{"compound": "monoclinic BaSeS", "space_group": "Cc, monoclinic", "method": "HSE06", "remark": "doubtful: it includes the strain energy of another functional's geometry", "energy relative to the composition-weighted average of BaS2 and BaSe2 in their C2/c forms [meV/atom]": 22.12}